DFT (PBEsol) run on WPt2 (space group Immm) finished: average DOS within approximately ±0.2 eV of the Fermi level = 0.555 states/eV per atom, average Fermi velocity = 5.624 10⁵ m/s
r2SCAN meta-GGA run on BaAg2Sn2 (space group I4/mmm), +1.5% biaxial strain in the (100) plane finished: average DOS within approximately ±0.2 eV of the Fermi level = 0.365 states/eV per atom, E(ε) − E(0) = 4.156 meV/atom, half-trace of the in-plane stress tensor (compression negative) = 1.589 GPa
r2SCAN meta-GGA run on orthorhombic RhNbO4 (space group No. 65) finished: average DOS within approximately ±0.2 eV of the Fermi level = 0.142 states/eV per atom
rSCAN run on ZrNi6Al (space group P4/mmm) finished: average DOS within approximately ±0.2 eV of the Fermi level = 0.688 states/eV per atom
HSE06 hybrid DFT run on orthorhombic Ta4Nb4MnFe (space group No. 65), +2.4% axial strain along [010] at fixed cross-section finished: average DOS within approximately ±0.2 eV of the Fermi level = 0.561 states/eV per atom, tension-positive uniaxial stress = 6.327 GPa
DFT-LDA run on rhombohedral In5NAs4 (space group No. 160) finished: average DOS within approximately ±0.2 eV of the Fermi level = 0.095 states/eV per atom
HSE06 hybrid DFT run on monoclinic CaLaN4 (space group No. 5), at the lattice parameters of SrLaN4 finished: average DOS within approximately ±0.2 eV of the Fermi level = 0.376 states/eV per atom
HSE06 hybrid DFT run on tetragonal NbZn2Al (space group No. 123) finished: average DOS within approximately ±0.2 eV of the Fermi level = 0.181 states/eV per atom, average Fermi velocity = 8.525 10⁵ m/s, G_H = 91.83 GPa, E_VRH = 223.4 GPa, stiffness matrix element C11 = 247.3 GPa, stiffness matrix element C12 = 75.56 GPa
DFT (PBEsol) run on tetragonal TaMoN (space group No. 129) finished: average DOS within approximately ±0.2 eV of the Fermi level = 0.263 states/eV per atom, Drude plasma energy ħω_p averaged over directions = 5.690 eV, Drude plasma frequency for light polarized in the basal plane = 6.770 eV, bare c-axis plasma frequency ω_p,c = 2.338 eV, mean ρ_0 × λ over crystal directions = 12.53 10⁻¹⁶ Ω m², in-plane ρ_0 × λ (⊥ c) = 8.948 10⁻¹⁶ Ω m²
DFT (PBEsol) run on orthorhombic Ir2CoCuAl4 (space group No. 21) finished: average DOS within approximately ±0.2 eV of the Fermi level = 0.583 states/eV per atom, spin polarization near the Fermi level = -49.74 %, G_H = 87.22 GPa, E_VRH = 227.2 GPa, maximum local spin moment = 0.983 μ_B, polycrystalline Poisson's ratio ν (Hill average) = 0.303
DFT (PBEsol) run on tetragonal ordered Mg0.5Zn0.5Pd (space group No. 123) finished: average DOS within approximately ±0.2 eV of the Fermi level = 0.234 states/eV per atom, average Fermi velocity = 10.14 10⁵ m/s, G_H = 48.96 GPa, E_VRH = 130.4 GPa, stiffness matrix element C11 = 196.4 GPa, stiffness matrix element C12 = 79.34 GPa
DFT-LDA run on tetragonal CaYIr2 (space group No. 123) finished: average DOS within approximately ±0.2 eV of the Fermi level = 0.508 states/eV per atom
M06-SX run on rhombohedral Sr2RuGa (space group No. 160), under biaxial strain of -1.5% in the (0001) plane finished: average DOS within approximately ±0.2 eV of the Fermi level = 0.701 states/eV per atom, average Fermi velocity = 4.313 10⁵ m/s
HSE06 hybrid DFT run on rhombohedral Ta2Ni3Ir (space group No. 166) (remark: doubtful: the average over energy may be far from the value at the Fermi level itself, and can even change the other way) finished: average DOS within approximately ±0.2 eV of the Fermi level = 0.822 states/eV per atom
r²SCAN-L run on rhombohedral ordered AlAs0.4Sb0.6 (space group No. 166), under biaxial strain of -3% in the (11-20) plane finished: average DOS within approximately ±0.2 eV of the Fermi level = 0.417 states/eV per atom, half-trace of the in-plane stress tensor (compression negative) = -3.917 GPa
r²SCAN+D3(BJ) run on orthorhombic ZrHf2C2 (space group No. 71) finished: average DOS within approximately ±0.2 eV of the Fermi level = 0.418 states/eV per atom